r²SCAN molecular dynamics run on reconstructed, unterminated β-Si3N4(0001) slab, one impact of a neutral 50 eV Ar atom, incident along the normal, aimed at a point 0.1 Å from the middle of the widest gap between the top atoms, trajectory axis 0.24 Å from N sitting 1.7 Å below the top and 1.54 Å from Si sitting 1.9 Å below the top, slab temperature 0 K, depth below the host's uppermost atom (above it counts as negative) (remark: one trajectory, not a mean) finished: projectile kinetic energy at 38.7 fs = 5.18 eV, projectile kinetic energy at 83.9 fs = 0.18 eV, projectile kinetic energy at 150.9 fs = 3.37 eV, projectile kinetic energy at 201.3 fs = 3.95 eV, projectile kinetic energy at 229.1 fs = 4.36 eV
r²SCAN molecular dynamics run on clean Cu(111) surface, one impact of a neutral 5 eV O atom, 0° incidence along the surface normal, b = 0.71 Å and b = 1.90 Å for two top-layer Cu atoms, Ts = 0 K, when the projectile feels the largest force (remark: the total energy wasn't well conserved; one trajectory, not a mean) finished: projectile kinetic energy Ek = 2.77 eV
r²SCAN molecular dynamics run on freestanding monolayer h-BN, one impact of a neutral 25 eV Ar atom, 0° (normal) incidence, 0.71 Å from B and 0.73 Å from N, both at zero depth, 0 K, depth below the topmost host atom, negative for positions above it (remark: one trajectory, not a mean) finished: projectile kinetic energy at 81.5 fs = 0.76 eV, projectile kinetic energy at 110.1 fs = 1.09 eV
r²SCAN molecular dynamics run on fluorinated monoclinic HfO2(-111) with 18.3 F per nm², after 2.3 exchanges per nm² of O for 2 F, one impact of a neutral 25 eV Ar atom, incidence along the surface normal, impact parameter 1.32 Å with respect to F at height 1.0 Å and 0.56 Å with respect to Hf at depth 0.5 Å, surface temperature 0 K, depth counted downward from the top host atom (remark: the total energy wasn't well conserved; one trajectory, not a mean) finished: projectile kinetic energy at 1.2 fs = 25.02 eV, projectile kinetic energy at 7.1 fs = 24.90 eV, projectile kinetic energy at 13 fs = 23.84 eV, projectile kinetic energy at 19 fs = 20.03 eV, projectile kinetic energy at 26.9 fs = 13.53 eV, projectile kinetic energy at 32.9 fs = 6.57 eV
r²SCAN molecular dynamics run on Si(100)-(2×1), with one H on each dimer atom, one impact of a neutral 50 eV Ar atom, incident at 55° from the normal, on a line that passes 1.74 Å from H 1.4 Å above the top and 0.54 Å from H 1.4 Å above the top, slab at 0 K, depths below the host's highest atom, negative above it (remark: one trajectory, not a mean) finished: projectile kinetic energy at 26.1 fs = 47.51 eV, projectile kinetic energy at 30.4 fs = 43.09 eV, projectile kinetic energy at 38.3 fs = 32.47 eV, projectile kinetic energy at 55.4 fs = 30.46 eV, projectile kinetic energy at 87.4 fs = 25.58 eV, projectile kinetic energy at 134.7 fs = 18.37 eV
r²SCAN molecular dynamics run on p(2×2) buckled-dimer model of the bare Si0.5Ge0.5(100) surface, one impact of a neutral 15 eV Ar atom, incident at 90° to the surface plane, undeflected path 0.80 and 1.81 Å from Ge atoms at the top and 1.5 Å below it, respectively, target temperature 0 K, depth increasing inward from the highest host atom (remark: one trajectory, not a mean) finished: projectile kinetic energy at 51.5 fs = 4.65 eV, projectile kinetic energy at 64.9 fs = 5.05 eV, projectile kinetic energy at 91.4 fs = 4.54 eV, projectile kinetic energy at 123.9 fs = 2.85 eV, projectile kinetic energy at 174.9 fs = 3.42 eV, projectile kinetic energy at 204.9 fs = 3.54 eV
r²SCAN molecular dynamics run on initially bare TiN(100), after 2.8 exchanges per nm² of N for 3 Cl, one impact of a neutral 25 eV Ar atom, incident along the normal, aimed at a point 0.1 Å from the highest Ti atom, on a line that passes 0.10 Å from Ti at the top and 0.09 Å from N 1.9 Å below the top, slab at 0 K, depths below the host's highest atom, negative above it (remark: one trajectory, not a mean) finished: projectile kinetic energy at 1.2 fs = 25.02 eV, projectile kinetic energy at 7.1 fs = 25.03 eV, projectile kinetic energy at 13 fs = 24.98 eV, projectile kinetic energy at 18.9 fs = 24.12 eV, projectile kinetic energy at 26.2 fs = 12.95 eV, projectile kinetic energy at 28.8 fs = 4.90 eV
r²SCAN molecular dynamics run on clean Mo(110) surface, one impact of a neutral 50 eV Ar atom, incident perpendicular to a 0 K slab, targeted 0.1 Å from the uppermost Mo atom, undeflected path passing 0.10 Å from a top Mo atom and 1.47 Å from one 2.1 Å below the top, depths positive below and negative above the uppermost host atom (remark: one trajectory, not a mean) finished: projectile kinetic energy at 0.8 fs = 50.03 eV, projectile kinetic energy at 5 fs = 50.03 eV, projectile kinetic energy at 9.2 fs = 49.92 eV, projectile kinetic energy at 13.4 fs = 48.78 eV, projectile kinetic energy at 17.8 fs = 35.55 eV, projectile kinetic energy at 21.9 fs = 1.93 eV
r²SCAN molecular dynamics run on monolayer WSe2, one impact of a neutral 5 eV H atom, 0° (normal) incidence, 0.51 Å from Se at the surface top and 1.48 Å from W 1.7 Å below the top, 0 K, depth below the topmost host atom, negative for positions above it (remark: one trajectory, not a mean) finished: projectile kinetic energy at 11.4 fs = 4.91 eV, projectile kinetic energy at 13.5 fs = 4.99 eV, projectile kinetic energy at 17.6 fs = 4.84 eV, projectile kinetic energy at 21.7 fs = 4.93 eV, projectile kinetic energy at 25.8 fs = 4.89 eV, projectile kinetic energy at 29.9 fs = 4.86 eV